Q: What does a mean-field microkinetic model on rev-vdW-DF2 (worse than guessing on published processes) give for the Mo(acac)3–O2–NH3 thermal ALD process for Mo on Mo(110) (doses: 10 Pa for 2 s then 100 Pa for 10 s then 100 Pa for 10 s, with 5 s purges, acac: acetylacetonate) (remark: this model missed its lab check; the precursor already loosens a ligand as it lands; the model has no sink for the precursor's carbon, so any that stays limits growth; saturation is unsure, as dense layers rebuild the surface; self-limited growth, with solid MoO2 favoured)?
A: The net Mo growth per cycle (400 °C) is 1.4 atoms/nm².